Relaxed structures from a DFT study of the gas-phase protolysis Mo(NH2)2F4 + NH3 → Mo(NH2)3F3 + HF

They can include metastable forms and fragments. Learned potentials proposed many of the starting structures.

A free molecule (4 F, 4 H, 1 Mo and 2 N atoms, singlet), relaxed in ωB97X-D3(BJ):
11
pbc="F F F"
Mo 0.634 0.162 0.032
F 2.08 1.279 0.413
F 0.427 1.144 -1.517
F 1.961 -1.034 -0.539
F 0.612 -0.239 1.833
N -0.403 -1.35 -0.533
H -1.408 -1.433 -0.508
H 0.058 -2.174 -0.898
N -0.981 1.082 0.499
H -1.532 1.605 -0.171
H -1.448 0.958 1.389

The reactants' complex (4 F, 7 H, 1 Mo and 3 N atoms, singlet), relaxed in ωB97X-D3(BJ):
15
pbc="F F F"
Mo -0.002 -0.025 -0.099
F -0.917 1.602 -0.116
F 0.993 -1.41 0.66
F 1.643 0.996 0.082
F -1.518 -0.641 0.953
N 0.761 0.149 -1.854
H 1.611 0.694 -1.909
H 0.372 -0.11 -2.746
N -1.072 -1.142 -1.238
H -1.882 -1.561 -0.802
H -0.878 -1.477 -2.168
N 0.208 0.661 2.075
H 0.16 -0.158 2.672
H -0.57 1.275 2.289
H 1.091 1.145 2.2
